Calculated properties

With DFT-r2SCAN, we obtain for ordered LiTa0.5Nb0.5O3 (space group No. 148) (remark: doubtful: it includes the strain energy of another functional's geometry) an E_mix (ref. LiNbO3 and LiTaO3, both R-3c) of -1.858 meV atom⁻¹.